SrPu(PO4)2 (No. 12) by r2SCAN+U => theoretical band gap 1.74 eV
Mg2(OH)3Cl (Pnma) by r²SCAN => electrons per atom (filled shells, O 2p) 5.3, band centre from the valence band top (filled shells, O 2p) -1.81 eV, electrons per atom (filled shells, H 1s) 0.3, band centre from the valence band top (filled shells, H 1s) -4.64 eV, electrons per atom (filled shells, Cl 3p) 5.7, band centre from the valence band top (filled shells, Cl 3p) -1.17 eV
Y2Rh12Sb7 (P-3) by r²SCAN => theoretical band gap with spin-orbit coupling 0.00 eV
Ti2Pd3 (No. 63) by r²SCAN => bulk modulus 171 GPa
CsCaYCl6 (P312) by r2SCAN+rVV10 => field gradient Vzz (Cs) -2.30 ×10²¹ V/m², field gradient's asymmetry (Cs) 0.00, quadrupole coupling size (Cs) 0.190 MHz, highest NQR line (Cs) 0.041 MHz, field gradient Vzz (Ca) 0.175 ×10²¹ V/m², field gradient's asymmetry (Ca) 0.00
Sc4Pt5 (No. 193) by r²SCAN => interband ε2 (0.5 eV) 64, interband ε2 (0.75 eV) 52, interband ε2 (1 eV) 40, interband ε2 (1.25 eV) 37, interband ε2 (1.5 eV) 31, interband ε2 (2 eV) 20
Ti4Ta5Nb4 (C2/m) by r²SCAN => mean Bader basin volume (Ti) 12.9 Å³, mean Bader basin volume (Ta) 20.4 Å³, mean Bader basin volume (Nb) 19.4 Å³
Pt2ZrSi (No. 63) by r²SCAN => permittivity at 633 nm (ε1) 15, permittivity at 633 nm (ε2) 24
Ti2NbPt (P42/mmc) by r²SCAN => nearest neighbours (Ti–Ti) 2.52 Å, nearest neighbours (Nb–Nb) 2.54 Å, nearest neighbours (Ti–Pt) 2.84 Å
RbBeTiSe3 (P21/m) by r2SCAN+rVV10 => magnetisation 0.080 T, spin polarisation at Fermi level 100 %
Ti4Nb2C3P3 (C2/c) by r²SCAN => shear modulus 144 GPa, Young's modulus 352 GPa, Poisson ratio 0.22, density 5.42 g/cm³, hydrostatic bulk modulus 208 GPa, universal anisotropy index 0.32
calcite-type YbBO3 by HSE => theoretical band gap 4.53 eV
Cs2NiP2S6 (No. 14) by r2SCAN+rVV10 => distance to the next valence band of its spin 0.03 eV
LiTl3U3Se8 (No. 166) by r2SCAN+rVV10 => electrons per atom (filled shells, Se 4p) 4.4, band centre from the valence band top (filled shells, Se 4p) -2.54 eV
Ag3Mg4F12 (No. 204) by r²SCAN => log moment slope with log volume 0.05, hydrostatic bulk modulus 92.2 GPa
NaSr2NpO6 (No. 14) by r²SCAN => distance to the next valence band 0.00 eV
Cu2CrTe4 (No. 121) by r2SCAN+rVV10 => elastic constant (C11) 49.8 GPa, elastic constant (C12) 13.1 GPa, elastic constant (C13) 19.3 GPa, elastic constant (C33) 35.4 GPa, elastic constant (C44) 10.0 GPa, elastic constant (C66) 16.0 GPa
Sc2TiAlO (No. 123) by r²SCAN => nearest neighbours (Ti–O) 2.03 Å, nearest neighbours (Sc–O) 2.21 Å, nearest neighbours (Sc–Al) 3.00 Å
Cs2Ni2PaS4 (No. 12) by r²SCAN => electron density of states mass 5.5 m_e, effective density of conduction states at 300 K 3.3e+20 per cm³, distance to the next conduction band of its spin 0.22 eV, hole mass 2.2 m_e, hole density of states mass 2.6 m_e, effective density of valence states at 300 K 1.1e+20 per cm³
Mg2Ag3Ga3 (Pmmm) by r²SCAN => absorption of a small sphere in water (400 to 700 nm) 10 μm²/μm³, absorption of a small sphere in water (700 to 1350 nm) 2.0 μm²/μm³
C5H3AgN6 (No. 14) by r2SCAN + spin-orbit coupling => valence spin splitting 0.00 meV, valence spin splitting coefficient α 0.00 eV Å, conduction spin splitting 0.00 meV, conduction spin splitting coefficient α 0.00 eV Å
Rb3SrCd2F9 (No. 164) by r²SCAN => energy above hull 30 meV/atom, cohesive energy 3.95 eV/atom, density 4.44 g/cm³
Sr2SnO2S2 (No. 12) by HSE => theoretical least direct gap 3.68 eV, theoretical band gap with spin-orbit coupling 3.48 eV, theoretical least direct gap with spin-orbit coupling 3.69 eV
Y3Pd2Ge4 (No. 12) by r²SCAN => formation energy -0.93 eV per atom